{"formula": "GeSi₃C₃Sn", "sg": "Pm", "xc": "WC", "remark": "doubtful: it includes the strain energy of another functional's geometry", "formation energy per atom [eV/atom]": 0.28}
{"formula": "HfZrC2", "sg": "R-3m", "case": "-2% biaxial strain in the (0001) plane", "xc": "PET-MAD-S 1.6 (machine-learned potential)", "remark": "without LO-TO splitting", "top zone-centre optical mode [cm⁻¹]": 690}
{"formula": "CdZn₄O₅", "sg": "R3m", "xc": "PBE", "V/N [Å3/atom]": 13.3}
{"formula": "h-BN", "sg": "P6₃/mmc", "xc": "r²SCAN", "calculated E_g [eV]": 4.11, "lab value": "band gap 6.4 eV (hexagonal, approximate)"}
{"formula": "HfZrTi₂O₈", "sg": "C222", "case": "+3% biaxial strain in the (001) plane", "xc": "PET-MAD-S 1.6 (machine-learned potential)", "V/N [Å3/atom]": 13.1}
{"formula": "Al₃As₂Sb", "sg": "P3m1", "xc": "r²SCAN", "elastic stiffness coefficient c13 [GPa]": 33.83, "elastic stiffness coefficient c33 [GPa]": 138.6, "elastic stiffness coefficient c44 [GPa]": 34.91, "Poisson's ratio (Voigt–Reuss–Hill average)": 0.254, "Vickers hardness predicted by an empirical model [GPa]": 6.006, "longitudinal wave speed c_L in a polycrystal [km s⁻¹]": 5.559}
{"formula": "CsRbCd₂F₆", "sg": "Fm-3m", "xc": "PBE", "cell length a [angstrom]": 9.066, "ρ [g cm⁻³]": 4.967, "average nearest-neighbor distance ⟨d_NN⟩ [angstrom]": 2.454, "minimum first-shell distance around F [angstrom]": 2.266, "longest F bond length in the first coordination shell [angstrom]": 2.266}
{"formula": "zinc-blende FeN", "sg": "F-43m", "xc": "PBEsol", "D(E) averaged from about 0.2 eV below to about 0.2 eV above E_F [states/eV per atom]": 0.643, "avg. Fermi velocity v_F [10⁵ m/s]": 3.715}
{"formula": "HoCo₂Ge", "sg": "Pnma", "xc": "PBE", "remark": "4f levels left out", "calculated gap between occupied and unoccupied bands at the sampled k-points (may overestimate the band gap, reported as 0 below 0.1 eV) [eV]": 0.00}
{"formula": "NiGeC", "sg": "F-43m", "case": "on the lattice of NiSiC", "xc": "PBEsol", "lowest ω_opt(Γ) (< 0 if imaginary) [cm⁻¹]": 215.2}
{"formula": "VPd₂Pb", "sg": "Fm-3m", "xc": "PET-OMat-S (machine-learned potential)", "remark": "not the ground state", "V/N [Å3/atom]": 17.6}
{"formula": "GeSi₂", "sg": "P-3m1", "case": "+2.4% uniaxial strain along [1-100]", "xc": "GFN1-xTB (tight binding)", "lowest ω_opt(Γ) (< 0 if imaginary) [cm⁻¹]": 60.60}
{"formula": "Pb₂ZrNbO₆", "sg": "P4/mmm", "case": "at 10 GPa", "xc": "r²SCAN", "D(E) averaged from about 0.2 eV below to about 0.2 eV above E_F [states/eV per atom]": 0.337}
{"formula": "CuBi₂AlSe₅", "sg": "P3m1", "xc": "rVV10", "calculated E_g [eV]": 0.00}
{"formula": "Sc₂LuAlO₆", "sg": "P-6m2", "case": "at 3 GPa", "xc": "r²SCAN", "electron band mass [m_e]": 0.59}
{"formula": "Heusler MnPd₂Ge", "case": "-1.5% biaxial strain in the (001) plane", "xc": "PBEsol", "ρ [g cm⁻³]": 9.860, "average nearest-neighbor distance ⟨d_NN⟩ [angstrom]": 2.652, "minimum first-shell distance around Pd [angstrom]": 2.652, "longest Pd bond length in the first coordination shell [angstrom]": 2.652, "relative change in the (001) interplanar spacing [%]": 3.045}